Calculated properties

formula  space group  case  theory  ΔE_sub [eV]
NaAg3S2  Fd-3m  Cu atom occupying an Ag lattice site (Cu(Ag)), 1 out of 12  DFT-PBEsol  -0.11